{"formula": "elementary step SiBrCl* + * → SiBr* + Cl* on Mo₅Si₃(110) with Si termination", "xc": "rev-vdW-DF2", "Cl-Si separation at the saddle point for the dissociating bond [angstrom]": 3.03, "TS imaginary mode frequency with a frozen slab (absolute value) [cm⁻¹]": 79, "total net Bader charge of the adsorbed species in the TS geometry [e]": -0.68, "zero-point energy correction to the forward activation energy [eV]": -0.01}